Computed values

When MgCdZnSe3 (Imm2) is calculated with GGA-PBEsol, the lattice constant a is 4.146 Å, the lattice constant b is 4.154 Å and the lattice constant c is 17.74 Å. When Br substituting for Se in Cd3SeTe2 (Cc) (1 in 6) is calculated with r²SCAN, the lattice constant a is 7.909 Å, the lattice constant b is 13.69 Å, the lattice constant c is 7.917 Å, the mean distance from the doped site to its 4 nearest neighbours is 2.937 Å and the change in volume per atom is 2.097 %.